{"compound": "NiCu5 (11-20) surface", "space_group": "P-3m1", "system": "6.3 Å thick film", "method": "r²SCAN", "electronic DOS in a window of about ±0.2 eV centered on the Fermi energy [states/eV per atom]": 0.444, "spin polarization near the Fermi level [%]": -26.66, "largest local spin magnetic moment μ_spin [μ_B]": 0.873}
{"compound": "Ti2Pt3", "space_group": "Cmcm", "method": "SG4", "electronic DOS in a window of about ±0.2 eV centered on the Fermi energy [states/eV per atom]": 0.642}
{"compound": "Au3Cu", "space_group": "Pm-3m", "method": "MS1", "electronic DOS in a window of about ±0.4 eV centered on the Fermi energy [states/eV per atom]": 0.285}
{"compound": "SrMg2H6", "space_group": "P4/mmm", "system": "neutral H vacancy (site 3 of 3), 72-atom cell", "method": "GGA-PBEsol", "net spin magnetisation per cell [μ_B]": 1, "largest local spin magnetic moment μ_spin [μ_B]": 0.026}
{"compound": "Mg3HfIn4", "space_group": "C2/m", "system": "Pb_Mg defect (next to 4 Hf and 8 In), 1 out of 12", "method": "r²SCAN", "ΔE_sub [eV]": 0.7}
{"compound": "Ru2CuZn9", "space_group": "P4/mmm", "system": "neutral Zn-on-Cu antisite, 48-atom cell, from the pure elements", "method": "r²SCAN+SOC", "remark": "doubtful: it includes the strain energy of another functional's geometry", "defect formation energy [eV]": 0.2}
{"compound": "V8Ir (100) surface", "space_group": "I4/mmm", "system": "8.9 Å thick film", "method": "r²SCAN+SOC", "remark": "doubtful: it includes the strain energy of another functional's geometry", "γ_surf [J/m^2]": 3.2}
{"compound": "H3CdSI3", "space_group": "P1", "system": "sheet, 2 layers", "method": "GAM", "remark": "doubtful", "CBM depth below vacuum [eV]": 3.1}